Simulation summary

crystal, space group, case, method, remark, result
KNi₂Se₂, "I4/mmm, #139", "+2.4% biaxial strain in the (001) plane, other dimensions held", PET-OMat-S (machine-learned potential), -, strain energy 5.236 meV per atom; mean biaxial stress (tension positive) 1.644 GPa
cubic aluminum fluoride, -, -0.75% biaxial strain in the (111) plane, MACE-MPA-0 (machine-learned potential), -, strain energy 0.916 meV per atom; mean biaxial stress (tension positive) -1.628 GPa
GeO₈Si₃, "P2/m, #10", +2% biaxial strain in the (010) plane, CHGNet 0.3.0 (machine-learned potential), -, strain energy 7.960 meV per atom; mean biaxial stress (tension positive) 7.391 GPa
sodium thiophosphate, "I4̄3m, #217", +3% uniaxial strain along [111], GGA-PBEsol, -, strain energy 0.258 meV per atom; stress along the uniaxial loading direction (positive for tension) 0.241 GPa
Al₂AsP, "Cm, #8", -0.5% uniaxial strain along [100], LAK, doubtful: it includes the strain energy of another functional's geometry, strain energy 0.961 meV per atom
cubic barium zirconate, "Pm3̄m, #221", -1.2% uniaxial strain along [111], PET-MAD-S 1.6 (machine-learned potential), -, strain energy 1.514 meV per atom; stress along the uniaxial loading direction (positive for tension) -2.711 GPa
Hg₂SSe, "P4̄m2, #115", +0.5% biaxial strain in the (001) plane, MACE-MPA-0 (machine-learned potential), -, strain energy 0.150 meV per atom; mean biaxial stress (tension positive) 0.163 GPa
S₂Se₂TaW, "P3m1, #156", +2.4% uniaxial strain along [1-100], PBE+D3(BJ), -, strain energy 5.986 meV per atom; stress along the uniaxial loading direction (positive for tension) 4.216 GPa
Al4HfZrC5, R3m, "+2.4% biaxial strain in the (0001) plane, other dimensions held", PET-OMat-S (machine-learned potential), -, strain energy 19.71 meV per atom; mean biaxial stress (tension positive) 10.37 GPa
Cu₂O₂₄P₆TeTi₃, "R3, #146", +1.5% biaxial strain in the (0001) plane, r²SCAN, -, strain energy 3.495 meV per atom; mean biaxial stress (tension positive) 2.978 GPa
Be3La2P4, P-6m2, -0.75% biaxial strain in the (0001) plane, GGA-PBE, -, strain energy 1.370 meV per atom; mean biaxial stress (tension positive) -1.246 GPa
In4Te2SeS, P3m1, +0.5% uniaxial strain along [11-20], PET-OMat-S+D3(BJ) (machine-learned potential), -, strain energy 0.113 meV per atom; stress along the uniaxial loading direction (positive for tension) 0.234 GPa
ThCr2Si2-type As₂BaNi₂, -, "+2% uniaxial strain along [001], other dimensions held", MACE-MPA-0 (machine-learned potential), -, strain energy 1.506 meV per atom; stress along the uniaxial loading direction (positive for tension) 1.092 GPa
yttrium niobate, "I4̄m2, #119", "+2% uniaxial strain along [110], other dimensions held", MACE-MPA-0 (machine-learned potential), -, strain energy 3.823 meV per atom; stress along the uniaxial loading direction (positive for tension) 3.954 GPa
Ba₂O₆PbSn, "P4/mmm, #123", "+1% uniaxial strain along [110], other dimensions held", PET-OMAD-S (machine-learned potential), -, strain energy 1.096 meV per atom; stress along the uniaxial loading direction (positive for tension) 2.306 GPa
Ba₂I₂O, "Cmmm, #65", "+2% uniaxial strain along [010], other dimensions held", WC, -, strain energy 1.497 meV per atom; stress along the uniaxial loading direction (positive for tension) 0.713 GPa